DFT results

tetragonal Sc$_4$ZrAg (space group P4/mmm, No. 123) by PBEsol => electronic DOS in a window of about ±0.2 eV centered on the Fermi energy 1.495 states/eV per atom, arithmetic mean of the Voigt and Reuss shear moduli 33.47 GPa, E$_{VRH}$ 86.42 GPa, single-crystal elastic constant C11 115.4 GPa, single-crystal elastic constant C12 29.19 GPa, single-crystal elastic constant C13 58.16 GPa
tetragonal LaPdMnGe$_2$ (space group I-4m2, No. 119) by PBEsol => electronic DOS in a window of about ±0.2 eV centered on the Fermi energy 0.511 states/eV per atom, degree of spin polarisation around E$_F$ -1.66 %, arithmetic mean of the Voigt and Reuss shear moduli 51.47 GPa, E$_{VRH}$ 133.1 GPa, single-crystal elastic constant C11 176.4 GPa, single-crystal elastic constant C12 59.27 GPa
cubic ZrCrNi$_4$ (space group F-43m, No. 216), niobium on the zirconium site (Nb$_{\mathrm{Zr}}$), 1 in 4 by PBEsol (remark: not the ground state) => substitution energy 0.77 eV
K2CdCl4 (space group C2/m) by MACE-MPA-0 (machine-learned potential) => arithmetic mean of the Voigt and Reuss shear moduli 7.20 GPa, E$_{VRH}$ 18.49 GPa, ν$_{VRH}$ 0.285, speed of sound (longitudinal, polycrystalline) 2.955 km s⁻¹, transverse elastic wave velocity in the polycrystal 1.621 km s⁻¹, Debye temperature derived from elastic moduli 175.5 K
hexagonal U$_2$Co$_3$Si (space group P6$_3$/mmc, No. 194) by CHGNet 0.3.0 (machine-learned potential) => volume 14.3 Å^3/atom
trigonal Na$_2$LiCoH$_6$ (11-20) (space group P-3m1, No. 164), 10.0 Å film by PBEsol+DMFT => theoretical E$_{gap}$ 1.54 eV
triclinic Ta$_2$Mo$_9$ (space group P-1, No. 2) by PET-MAD-S 1.6 (machine-learned potential) => ΔE$_f$ -0.09 eV per atom
monoclinic Hf$_3$Rh$_2$PdGaAl$_2$ (space group Cm, No. 8), manganese on the rhodium site (Mn$_{\mathrm{Rh}}$), 1 in 6 by PBEsol => electronic DOS in a window of about ±0.4 eV centered on the Fermi energy 0.516 states/eV per atom
purple gold (AuAl$_2$) by LDA (remark: doubtful) => electronic DOS in a window of about ±0.4 eV centered on the Fermi energy 0.339 states/eV per atom
orthorhombic CaLaNiCu (010) (space group Amm2, No. 38), 3.9 Å film by HSE06 => vacuum work function 2.69 eV
NiAsS (space group Pca21), (100) surface, 8.4 Å film by r2SCAN+SOC => electronic DOS in a window of about ±0.2 eV centered on the Fermi energy 0.450 states/eV per atom
rhombohedral NbMoSe$_4$ (space group R3m, No. 160), neutral interstitial niobium (Nb$_{\mathrm{i}}$), 24-atom cell, from the pure elements by LDA (remark: doubtful: it includes the strain energy of another functional's geometry) => defect formation energy 0.12 eV
triclinic Pd$_5$Se$_2$ (space group P-1, No. 2), sulfur on the selenium site (S$_{\mathrm{Se}}$), 1 in 8 by r2SCAN+SOC => electronic DOS in a window of about ±0.4 eV centered on the Fermi energy 0.591 states/eV per atom
tetragonal ordered Zn$_{0.8}$Cd$_{0.2}$S$_{0.8}$Se$_{0.2}$ (space group I-4, No. 82) by HSE06 => theoretical density 4.468 g cm⁻³, average nearest-neighbor distance ⟨d$_{NN}$⟩ 2.381 angstrom, a 8.798 angstrom, c-axis length 5.581 angstrom, average bond length from Cd to its 4 closest atoms 2.540 angstrom, average bond length from Zn to its 4 closest atoms 2.383 angstrom
CaZnAsCl, selenium on the chlorine site (Se$_{\mathrm{Cl}}$) in a sheet, 1 in 8 by PBEsol => substitution energy 2.44 eV
orthorhombic KH$_2$N (100) (space group P2$_1$2$_1$2, No. 18), 9.2 Å film by TASK => ionisation energy 3.24 eV
monoclinic TaNb$_5$P$_6$ (space group C2, No. 5) by r2SCAN => a 4.720 angstrom, cell length b 11.45 angstrom, c-axis length 7.458 angstrom
WIr, (110) film, about 8 Å thick, with Pt for the outermost Ir by LDA => electronic DOS in a window of about ±0.2 eV centered on the Fermi energy 0.778 states/eV per atom
monoclinic In$_5$Ga$_2$P$_5$As$_2$ (space group Cm, No. 8), neutral antisite gallium on the indium sublattice (Ga$_{\mathrm{In}}$) (site 3 of 5), 42-atom cell, from the pure elements by LDA (remark: doubtful: it includes the strain energy of another functional's geometry) => defect formation energy -0.13 eV
tetragonal CdS (cadmium monosulfide) (space group P4$_2$/mnm, No. 136), (110) slab, 17.5 Å film by r2SCAN => theoretical E$_{gap}$ 0.00 eV [experimental value: bulk CdS (phase not stated): band gap = 2.42 eV (direct, bulk)]
BaTiAsPO8 (space group P3) by r2SCAN => threshold energy for strong absorption (10 per micrometer) 3.625 eV, power reflection coefficient at 589 nm 11.07 %, refractive index at 589 nm 1.997, extinction coefficient k at 589 nm 0.000, refractive index at 193 nm 1.942, extinction coefficient k at 193 nm 0.544
orthorhombic Mg$_3$V$_2$O$_8$ (magnesium orthovanadate) (space group Cmce, No. 64), sodium on the magnesium site (Na$_{\mathrm{Mg}}$) (site 2 of 2), 1 in 6 by r2SCAN => substitution energy 4.64 eV
orthorhombic FeIrCo$_4$ (110) (space group Pmmm, No. 47), 8.2 Å film by HSE06 (remark: not the ground state) => theoretical E$_{gap}$ 0.00 eV
tetragonal NbNiAl$_2$ (space group P4/mmm, No. 123) by r2SCAN+rVV10 => ΔE$_f$ -0.53 eV per atom
rhombohedral Nb$_3$MoS$_7$Se (space group R3m, No. 160), neutral sulfur vacancy (V$_{\mathrm{S}}$) (site 4 of 7), 36-atom cell by GFN1-xTB (tight binding) => electronic DOS in a window of about ±0.4 eV centered on the Fermi energy 0.747 states/eV per atom
orthorhombic CaRh$_2$B$_2$ (space group Fddd, No. 70), neutral boron vacancy (V$_{\mathrm{B}}$), 30-atom cell, from the pure elements by PBEsol => defect formation energy 1.72 eV
monoclinic Mg$_2$Ni$_3$O$_8$ (space group C2/m, No. 12), nitrogen on the oxygen site (N$_{\mathrm{O}}$) (next to 1 Mg and 2 Ni), 1 in 16 by PBEsol => total spin magnetic moment of the cell 1 Bohr magnetons, largest on-site spin moment 0.618 Bohr magnetons
monoclinic Na$_3$Ag$_2$AuC$_6$ (space group C2/m, No. 12) by PBEsol => bulk modulus B 45 GPa
hexagonal Fe$_3$GaSn$_2$ (space group P6/mmm, No. 191), neutral gallium vacancy (V$_{\mathrm{Ga}}$), 36-atom cell, from the pure elements by PET-OMat-S+D3(BJ) (machine-learned potential) => defect formation energy 2.86 eV
Ni2AuSn2 (space group P3m1), neutral Au vacancy, 30-atom cell by r2SCAN => electronic DOS in a window of about ±0.4 eV centered on the Fermi energy 0.402 states/eV per atom
trigonal Sc$_3$ZnAl$_3$Ge$_2$ (space group P31m, No. 157), gallium on the germanium site (Ga$_{\mathrm{Ge}}$), 1 in 6 by PBEsol => electronic DOS in a window of about ±0.4 eV centered on the Fermi energy 0.490 states/eV per atom
monoclinic AcHO$_2$ (100) (space group P2$_1$, No. 4), 4.2 Å film by optB86b-vdW => electron affinity 1.94 eV